When HfV₆Sn₆ (space group P6/mmm) is calculated with r2SCAN, the magnetic moment per atom is 0.06 μ_B/atom.